Q: What does r2SCAN give for K$_{2}$Nb$_{4}$O$_{11}$ [R3c, #161] (window: 120 400)?
A: The Raman scattering efficiency of the strongest peak in the 120–400 cm⁻¹ range is 200.2 10⁻⁹ per cm and steradian, the combined scattering efficiency of all Raman peaks from 120 to 400 cm⁻¹ (longitudinal optical phonons omitted) is 1157.4 10⁻⁹ per cm and steradian, the integrated intensity of the strongest Raman peak between 120 and 400 cm⁻¹ relative to the whole spectrum is 5 % and the highest Γ-point phonon frequency without LO–TO splitting is 878 1/cm.

Q: What does r2SCAN give for LaHgMo$_{2}$O$_{8}$ [P$\bar{1}$, #2] (window: 120 400)?
A: The Raman scattering efficiency of the strongest peak in the 120–400 cm⁻¹ range is 79.5 10⁻⁹ per cm and steradian, the combined scattering efficiency of all Raman peaks from 120 to 400 cm⁻¹ (longitudinal optical phonons omitted) is 604.7 10⁻⁹ per cm and steradian, the integrated intensity of the strongest Raman peak between 120 and 400 cm⁻¹ relative to the whole spectrum is 6 % and the highest Γ-point phonon frequency without LO–TO splitting is 954 1/cm.